DFT results

## isolated neutral Ge–Tl diatomic system, lowest-energy state found, classical scattering from the repulsive branch, as a function of c.m. collision energy
scalar-relativistic Hartree-Fock results
remark: not checked against measurements
cross section for momentum transfer at an energy of 100 eV: 4.93 Å²
cross section for momentum transfer at an energy of 300 eV: 3.21 Å²
cross section for momentum transfer at an energy of 1000 eV: 1.82 Å²
cross section for momentum transfer at an energy of 3000 eV: 0.999 Å²

## isolated neutral Ga–Sn diatomic system, lowest-energy state found, classical scattering from the repulsive branch, as a function of c.m. collision energy
scalar-relativistic MP2 results
remark: not checked against measurements
cross section for momentum transfer at an energy of 100 eV: 4.45 Å²
cross section for momentum transfer at an energy of 300 eV: 2.89 Å²